Calculated properties

* cubic Sc2O3 (space group Ia-3), F on O's site next to N on O's site, charge 0, atom: Sc with 1 N at 2.03 Å, 4 O at 2.03 to 2.21 Å and 1 F at 2.33 Å, 2.0 Å from the defect: HSE06 ΔSCF on r²SCAN geometries (remark: such values missed their lab check, which had only other elements) Sc 2p binding energy shift with respect to the corresponding site in the pristine bulk -0.62 eV, Sc 2p core-level binding energy shift relative to the average over Sc sites in the perfect crystal -0.65 eV
* monoclinic ZrO2 (space group P21/c), Sc on Zr's site next to Ti on Zr's site, charge -1, atom: Sc with 7 O at 2.06 to 2.31 Å, part of the defect: PBEsol ΔSCF on r²SCAN geometries (remark: such values missed their lab check, which had only other elements) Sc 2p XPS chemical shift vs. Sc on the Zr site (q = -1) 0.12 eV